Computed values

| formula | case | theory | remark | result |
|---|---|---|---|---|
| amorphous Ga₂O₃ (a-Ga₂O₃) | O atom (bonded to 3 Ga at 1.84 to 1.94 Å), quenched sample no. 3, free of defects | LAK on r²SCAN geometries | such values missed their lab check; a learned potential made the glass | nuclear quadrupole coupling constant C_Q of ¹⁷O 3.76 MHz |
| transfer of one nitrogen atom from adsorbed MoON to the Mo/N-terminated β-Mo₂N(001) surface to leave adsorbed MoO | - | harmonic transition-state theory on rev-vdW-DF2 | this method missed its lab check on barriers | log10 of the forward rate constant in s⁻¹ at 200 °C 1.5; log10 of the forward rate constant in s⁻¹ at 300 °C 3.6; log10 of the forward rate constant in s⁻¹ at 400 °C 5.0; log10 of the backward rate constant in site⁻¹ s⁻¹ at 300 °C and unit coverages 5.3 |
| bare Mo(110) | reaction [O]* + Mo(CO)6 → [O]Mo(CO)5* + CO at a full inhibitor layer of CF3COOH (bound by CF3COOH → C2OF3* + O* + ½ H2; 3.9 per nm²), less one molecule per cell,, 1.54 nm² cell, gas at 10 Pa | transition-state theory on rev-vdW-DF2//r²SCAN+rVV10 | not checked against measurements; no saddle was found; the products lie above the transition state; with estimated vibrations | log10 of the fraction of impinging molecules that react at 250 °C -9.6 |
| (0001) face of beta-Si₃N₄ carrying 6.0 NH₂ sites and 6.0 NH sites per nm² | band of the umbrella of CH3 bonded to Si (2 modes per cell) at the reacting site after the step N-H* + SiMe3(NMe2) → N-SiMe2(NMe2)* + CH4, supercell cross-section 1.5 nm² | rev-vdW-DF2 | not checked against measurements; the product may have lower forms | out-of-plane IR intensity per cell 11 km/mol |
| gas-phase MoBr₄···Si₂H₆ adduct formed prior to ligand exchange to MoHBr₃ and SiH₃SiH₂Br | triplet state | PW6B95-D3(BJ)//ωB97X-D3(BJ) | not checked against measurements | relative enthalpy ΔH at 298 K (isolated reactants taken as zero) -16.7 kJ mol⁻¹ |
| amorphous In-Zn oxide (In:Zn = 1:3) | O atom (bonded to 1 In and 3 Zn; 3.33 Å from the defect) at an O vacancy holding one H (charge +1; as H on metal; the missing O was bonded to 4 Zn; nearest metals Zn at 1.7 Å, Zn at 2.0 Å, Zn at 2.4 Å, Zn at 2.6 Å and Zn at 3.4 Å) | r2SCAN meta-GGA | not checked against measurements; a learned potential made the glass; includes a lasting rearrangement of the glass; without the cell's charged background, about 0.2 eV higher per unit of positive charge; with the core hole its sign may differ | ΔEB(O 1s, initial state) with respect to the pristine-film O average 0.29 eV; O 1s BE shift (initial state only, same atom, defective minus pristine) 0.12 eV |
| isolated neutral Ni–Ge atom pair | b = 0 trajectory on the lowest electronic state found, as a function of relative translational energy | scalar-relativistic ωB97M-V | not checked against measurements | internuclear separation at closest approach for E = 1000 eV 0.554 Å; internuclear separation at closest approach for E = 3000 eV 0.3892 Å |
| Al(CH3CH(CH2)CH3)2(CH3) adsorbed on Al-terminated Al3Ti(110) | - | rev-vdW-DF2 | this method missed its lab check; some starts fell apart, so it may be short-lived | adsorbate binding energy (negative = attractive) -1.05 eV; formation energy relative to Al(s), CH₄(g) and H₂(g) 4.84 eV |
| bare NiAl(110) | surface Ni atom (bonded to 6 Al and 4 Ni, and to Mo of the adsorbate; 0.1 Å below the adsorbate-free surface's top heavy atom; one of 2 alike) beside reacted Mo(CO)6 (split into C5MoO5 (on Al and Ni) and CO (on Ni)), coverage 1.08 per nm² | PBEsol ΔSCF on r²SCAN+rVV10 geometries | its lab check passed, but had no case like this; other products may be lower | nickel 2p3/2 electron binding energy below the Fermi level after calibration against a single experimental peak 852.58 eV; XPS chemical shift of Ni 2p3/2 from the substrate component -0.29 eV |
| methylated amorphous SiO₂ with 2.8 Si-CH₃/nm² and 1.4 OH/nm² (model of SiOCH) | inhibitor layer of trimethoxy(propyl)silane (bound by Si(nPr)(OMe)3 + H* → SiC5H13O2* + CH4O), simulation cell cross-section 1.45 nm² | HSE06-D3(BJ)//r²SCAN+rVV10 | r2SCAN+rVV10 missed its lab check on layers' densities and losses; another form might fill its gaps; one patch of a glass that a learned potential made; the slab may have a lower form; this layer may not form | mean reaction energy of the molecules added between 0 and 0.7 per nm² -0.88 eV; mean reaction energy of the molecules added between 0.7 and 1.4 per nm² 0.55 eV |
| amorphous Al₂O₃ with 7.2×10¹⁴ OH/cm² | reaction O-H* + Mo(NtBu)2(NMe2)2 → O-Mo(NtBu)2(NMe2)* + HNMe2 (Mo(NtBu)2(NMe2)2 = bis(tert-butylimido)bis(dimethylamido)molybdenum) at a full inhibitor layer of (dimethylamino)trimethylsilane (bound by SiMe3(NMe2) + H* → SiC3H9* + C2H7N; 2.7 per nm²), surface cell area 1.11 nm², p = 10 Pa | transition-state theory on ωB97M-V//r²SCAN+rVV10 | not checked against measurements; crowded by its periodic images; one patch of a glass that a learned potential made; the slab has a lower form; with estimated vibrations | decadic logarithm of the rate coefficient in s⁻¹ for reaction out of the adsorbed state at 250 °C -17.2 |
| gaseous Si(SiH3)2 | name: bis(silyl)silicon | ωB97M-V//ωB97X-D3(BJ) | - | spin multiplicity of the ground state 1 |